First-principles data

reaction Ru(cyclo[CH2CHCHCHCHCH])* → Ru* + cyclo[CH2CHCHCHCHCH]* on Ru(0001) precovered with 9.8 O per nm², 1.02 nm² cell / rev-vdW-DF2 (remark: this method missed its lab check on clean surfaces' barriers; the barrier may be too high, as the path starts above the reactants' lowest state; the layer rearranges into a higher form than its reference, and a lower one may exist; the clean surface's value is doubtful; DFT didn't follow the whole path; it binds differently on the clean surface) / transition-state energy relative to that on the clean surface, both referenced to the gas phase: 2.40 eV